We ran strained cells' levels (r2SCAN, without spin-orbit coupling) on orthorhombic Sr2Ge in Pnma and found that its valence-band deformation potential is 2.9 eV. We ran r2SCAN with the gap of HSE06, with independent particles on BaSr2Ti2O7 in I4/mmm and found that its Im(ñ) of the film at 532 nm is 0.00 and its n (film, λ = 532 nm) is 2.23. When Ta8 Tc1 in I4/mmm, No. 139 is calculated with r2SCAN+rVV10, the density is 16.39 g/cc, the energy above the convex hull of competing phases is 22 meV per atom, the crystal binding energy relative to isolated atoms is 8.28 eV/atom and the DOS at the Fermi level is 0.90 per eV per atom. When a Ca2 Ir1 La1(041) slab in Cmcm, No. 63 is calculated with r2SCAN+rVV10, the vacuum work function is 2.90 eV. When Cu3 Mg1 O14 V4 in P1, No. 1 is calculated with r2SCAN+U, at 300 K with vibrations, the mean atomic volume at T = 300 K including lattice vibrations from r2SCAN with a Hubbard U correction is 13.41 Å³ per atom. When O6 Sn3 W1 in C2/c, No. 15 is calculated with DD-RSH-CAM with spin-orbit coupling, the calculated bandgap is 3.27 eV. We ran r2SCAN, for one domain at 0 K on low-temperature La2WO6 and found that its absolute c-axis piezoelectric strain coefficient d_33 is 0.0 pC/N. We ran phonons alone in r2SCAN, at 300 K on Zr4AlGe7 in I-4m2 and found that its electron mean free path λ at 300 K (r2SCAN, with any SOC correction) is 13.9 nm and its electron-phonon resistivity ρ_e-ph at T = 300 K is 28.34 micro-ohm cm. We ran r2SCAN+rVV10 on a H3 Na1 O6 Se2(101) slab in P21/c, No. 14 and found that its surface energy per unit area is 0.27 J/m². We ran HSEsol on Cs1 Er3 Se5 in Pnma, No. 62 and found that its density is 6.36 g/cc and its energy above the convex hull of competing phases is -25 meV per atom. When 4H-PbI2 is calculated with Boltzmann equation in r2SCAN+rVV10, the r2SCAN BTE coherent share of κ_lat at 300 K is 7.70 %, the ratio of largest to smallest principal lattice thermal conductivity at 300 K from the phonon Boltzmann equation at the r²SCAN level is 2.29, the lattice thermal conductivity along the least conductive direction at 300 K (BTE, r2SCAN) is 0.38 W m-1 K-1, the average frequency-normalised phonon linewidth at 300 K (Boltzmann transport, r2SCAN) is 4.64 %, the orientation-averaged phonon thermal conductivity at 300 K from r²SCAN Boltzmann transport calculations is 0.70 W m-1 K-1 and the average lattice thermal conductivity at 300 K for a grain size of 20 nm (r2SCAN+rVV10) is 0.420 W m-1 K-1. When Ga2 Sn1 Te1 in I-42d, No. 122 (pair: Sn Te) is calculated with PET-MAD, in a cluster expansion on structures that the potential relaxed and DFT didn't (remark: not scaled to DFT), the energy of ordering from an MLFF-trained cluster expansion scaled to density functional theory is 46 meV per atom. We ran r2SCAN meta-GGA on Li3 Mo1 O4 in Pmmn, No. 59 and found that its calculated bandgap is 0.00 eV. We ran r2SCAN meta-GGA on Ni2 O4 Ti1 in Cmmm, No. 65 and found that its formation energy from the elements is -2.01 eV/atom. When the (110) surface of CaGeO3 in I41/a is calculated with r2SCAN meta-GGA, the surface energy per unit area is 1.47 J/m². When M-type LuTaO4 is calculated with Boltzmann equation in r2SCAN, the r2SCAN BTE coherent share of κ_lat at 300 K is 6.82 %, the ratio of largest to smallest principal lattice thermal conductivity at 300 K from the phonon Boltzmann equation at the r²SCAN level is 1.60, the lattice thermal conductivity along the least conductive direction at 300 K (BTE, r2SCAN) is 4.25 W m-1 K-1, the average frequency-normalised phonon linewidth at 300 K (Boltzmann transport, r2SCAN) is 2.26 %, the orientation-averaged phonon thermal conductivity at 300 K from r²SCAN Boltzmann transport calculations is 5.75 W m-1 K-1 and the r²SCAN κ_l,avg at T = 300 K and grain size d = 20 nm is 2.99 W m-1 K-1. We ran r2SCAN meta-GGA on Bi2 O2 S1 in Pnnm, No. 58 and found that its bulk modulus B is 57 GPa. When the (001) surface of Si2Se in Cmcm is calculated with r2SCAN meta-GGA, the vacuum work function is 4.86 eV. We ran r2SCAN meta-GGA on a Cu3 Sc3 Te8(01-18) slab in R-3m, No. 166 and found that its surface energy per unit area is 0.30 J/m². When As2 Se1 Y3 in Immm, No. 71 is calculated with DFT (PBEsol), the phonon-limited resistivity along the most conductive direction at 300 K is 15.79 micro-ohm cm, the resistivity anisotropy ρ_max/ρ_min is 1.08, the ρ_ph(77 K) from Ziman's resistivity formula is 2.32 micro-ohm cm, the temperature coefficient of the phonon-limited resistivity at 300 K is 0.366 % per K, the electron momentum relaxation time at 300 K (Drude model) is 16.0 fs and the DFT-PBEsol intraband plasma frequency is 4.31 eV. We ran DFT (PBEsol) on In2 Se1 Te2 in Cc, No. 9 (temperature: 300) and found that its lattice thermal conductivity along the most conductive direction at 300 K from the Boltzmann transport equation with PBEsol is 1.51 W m-1 K-1, its average lattice thermal conductivity of the isotopically pure crystal at 300 K (BTE, PBEsol) is 1.20 W m-1 K-1, its four-phonon scattering fraction for heat-carrying phonons at 300 K (BTE, PBEsol) is 23.2 %, its PBEsol BTE phonon MFP at 50% thermal conductivity accumulation at 300 K is 33.9 nm, its phonon thermal conductivity in the a direction at 300 K from the BTE with PBEsol force constants is 1.37 W m-1 K-1 and its b-axis lattice thermal conductivity κ_lat at 300 K (PBEsol, phonon BTE) is 0.85 W m-1 K-1. When Li1 Mg3 Pb2 in Pn-3m, No. 224 is calculated with DFT (PBEsol), the phonon-limited resistivity along the most conductive direction at 300 K, including spin-orbit coupling is 49.06 micro-ohm cm, the resistivity anisotropy ρ_max/ρ_min with SOC is 1.00, the phonon contribution to the resistivity at 77 K (Ziman formula, spin-orbit effects included) is 8.56 micro-ohm cm, the phonon-limited temperature coefficient of resistivity α (300 K, SOC included) is 0.360 % per K, the Drude electron collision time at 300 K with spin-orbit effects included is 12.1 fs and the unscreened plasma energy ħω_p (PBEsol, spin-orbit interaction included) is 2.87 eV. When Li2MgTiO4 in C2 is calculated with HSE06 hybrid DFT, the calculated min. direct gap is 3.91 eV, the density is 3.50 g/cc and the energy above the convex hull of competing phases is 30 meV per atom. When X2-Sc2SiO5 is calculated with r2SCANh, the optical dielectric constant is 3.46, the lowest optical phonon frequency at Γ is 118 cm⁻¹ and the highest Γ-point phonon frequency including LO–TO splitting is 1066 cm⁻¹.